When the gas-phase dissociative ionization e⁻ + guan → (CH3)2NCNCH(CH3)2 + NiPr⁺ (rearranged) + 2 e⁻ (parent molecule: the neutral radical of the N,N'-diisopropyl-2-dimethylamidoguanidinato ligand) is calculated with r2SCAN-D4//ωB97X-D3(BJ) (remark: not checked against measurements), the thermodynamic energy threshold E_thr at 0 K is 9.46 eV.
When an O atom (neighbours Ga at 1.89 Å (which has 4 O), Ga at 1.95 Å (4 O), Ga at 2.00 Å (5 O); 2.4 Å from the defect) at an O vacancy holding two H (charge +1; as H2; the missing O was bonded to 3 Ga; nearest metals Ga at 1.8 Å, Ga at 2.2 Å, Ga at 2.3 Å, Ga at 3.3 Å and In at 3.4 Å) in amorphous indium gallium oxide with an atomic In:Ga ratio of 1:1 is calculated with DFT-r2SCAN (remark: not checked against measurements; a learned potential made the glass; it may ionize in a larger cell; this form is never the stable one in HSE06), the A_iso(¹⁷O) is -54.0 MHz, the principal ¹⁷O hyperfine coupling constant of smallest magnitude is -48.4 MHz, the oxygen-17 principal hyperfine parameter A of intermediate magnitude is -48.5 MHz and the principal value of A(¹⁷O) with the largest magnitude is -65.1 MHz.
We ran ωB97X-D3(BJ) on gaseous SiMe3(dmae) (name: (2-dimethylaminoethoxy)trimethylsilane) and found that its zero-point vibrational energy (ZPVE) is 7.010 eV.
We ran r2SCAN+rVV10 on a short-circuited Au(001)/KNbO₃(001)/Au(001) capacitor with a tetragonal P4mm film (17 cation planes thick, ending in KO, fcc Au strained to fit the film, abrupt single-domain model) (remark: not checked against measurements) and found that its minimum principal strain of the electrode matched to the film (tensile positive) is -3.5 % and its upper principal value of the electrode's lattice-mismatch strain when fitted to the film (positive if stretched) is -3.5 %.
When an O atom (bonded to 3 Ga and 1 Zn; 3.06 Å from the defect) at interstitial H (charge +1; as a hydroxyl; nearest metals Ga at 2.5 Å, In at 2.7 Å, Ga at 2.8 Å, In at 3.1 Å and Ga at 3.2 Å) in amorphous phase of In-Ga-Zn-O with 1:4:1 cation stoichiometry is calculated with HSE06 on r2SCAN geometries (remark: such values missed their lab check; a learned potential made the glass), the NQCC C_Q for ¹⁷O is 3.22 MHz.
When ruthenium interstitial in amorphous La₂O₃ (EF = E_CBM − Eg/2) is calculated with HSE06 on r2SCAN geometries (remark: not checked against measurements; a learned potential made the glass), the most stable charge state is 3 e.
We ran HSE06 on r2SCAN+rVV10 geometries on a free-standing (101)-oriented anatase TiO₂ film (I41/amd, 6 cation layers thick) (without adsorbed species) (remark: not checked against measurements; these methods wrongly put other TiO2 phases below rutile) and found that its excess energy over the rutile-type (P42/mnm) bulk crystal is 29.5 meV per cation and its bulk energy of the corresponding polymorph with respect to rutile (P42/mnm) is -91.7 meV per cation.
We ran r2SCAN+rVV10//rev-vdW-DF2 on the reaction Ru(cyclo[CCHCHCHCHCH])(chd)* → Ru(chd)* + cyclo[CCHCHCHCHCH]* on Ru(0001) precovered with 7.5 CO per nm² (1.59 nm² cell, chd: 1,3-cyclohexadiene) (remark: the same calculation in rev-vdW-DF2 missed its lab check on clean surfaces' barriers; the clean surface's cell may differ in width) and found that its transition-state energy relative to that on the clean surface, both referenced to the gas phase is 0.71 eV.
When a Ga atom (neighbours O at 1.82, 1.83, 1.89 and 1.93 Å; nearest metal Ga at 3.08 Å; 2.25 Å from the defect) at interstitial H (charge 0; as H on metal; nearest metals Ga at 1.8 Å, Ga at 2.2 Å, Ga at 2.6 Å, Ga at 2.8 Å and Ga at 3.4 Å) in amorphous Ga₂O₃ (a-Ga₂O₃) is calculated with LAK on r2SCAN geometries (remark: a learned potential made the glass; the isotropic part lacks core polarization; this form is never the stable one in HSE06), the A_iso(⁶⁹Ga) is -96.0 MHz, the smallest-magnitude principal component of the ⁶⁹Ga HFC tensor is -92.0 MHz, the intermediate-magnitude ⁶⁹Ga A-tensor principal component is -94.0 MHz and the ⁶⁹Ga hyperfine principal value (largest in magnitude) is -102 MHz.
We ran B3LYP-D4/C-PCM on the third transition state in the aqueous cleavage of the Si-H bond of SiH(SiH3)2-H (a cluster model of silicon) by OH⁻ (4 further explicit waters, etchant at 1 mol/L, associative path; at this point: H transfer) and found that its Si–H distance to the leaving group is 3.259 angstrom and its magnitude of the imaginary frequency ν‡ is 746 1/cm.
When Pca2₁ Hf₀.₅Zr₀.₅O₂ with 3.12% Mg on cation sites, compensated by vacancies on 1.56% of O sites ((111)-oriented film at +2% epitaxial strain, biaxial, one Zr₁₆Hf₁₅MgO₆₃ special quasirandom structure, uniform switching through the t-phase) is calculated with HSE06 on r2SCAN+rVV10 geometries (remark: not checked against measurements), the switching barrier Eb is 34.3 meV per formula unit.
We ran RPBE//r2SCAN+rVV10 on an inhibitor layer of 1,2,4-triazole (bound by triazole → C2H2N3* + ½ H2) on clean TiN(100) surface (A = 1.78 nm² per cell) (remark: r2SCAN+rVV10 missed its lab check on layers' densities and losses) and found that its full-layer coverage, until sites run out or further molecules gain over 1.2 eV less than the first is 4.5 molecules per nm².